We ran r²SCAN on a (010)-oriented Al1 C1 Ti3 surface (Cmcm, no. 63) (top layer half a plane of Al, then 2 Ti) and found that its directionally averaged tensile surface stress is 2.7 N/m.